DFT (LDA) gives wurtzite Al$_{0.75}$Sc$_{0.25}$N with Si on 4.17% of the cation sites and C on 4.17% of the anion sites (fully relaxed, single Al$_{34}$Sc$_{12}$Si$_2$C$_2$N$_{46}$ SQS) a static dielectric tensor component ε$_{11}$ = ε$_{22}$ at constant strain (3 ∥ c) of 9.63 and a static dielectric constant parallel to c at constant strain, ε$_∥$^S of 13.21.
r2SCAN+rVV10//rev-vdW-DF2 predicts that the reaction Mo(CH2CHCH2)Cp(CO)2* + O* → Mo(cyclo[CCHCHCHCH])(CH2CHCH2)(CO)2* + OH* on Mo(110) (remark: the same calculation in rev-vdW-DF2 missed its lab check) has a barrier height from the separately adsorbed reactants of 1.75 eV.